{"formula": "hydroxylated monoclinic HfO2(-111), with 2.3 terminal OH and 2.3 bridging OH per nm²", "case": "C atom (in C3H8AlO2; bonded to 3 H and C; one of 2 alike) of the adsorbed product of the step O-AlMe(OiPr)* + H2O → O-Al(OH)(OiPr)* + CH4 (earlier: AlMe2(OiPr) monomer binds at O-H and loses Me as CH4), coverage 0.76 per nm²", "xc": "PBEsol ΔSCF on r2SCAN+rVV10 geometries", "remark": "its lab check passed, but had no case like this; the product may have lower forms", "C 1s core ionization energy (relative to the vacuum level of the surface with no adsorbate, calibrated using one experimental peak) [eV]": 289.74}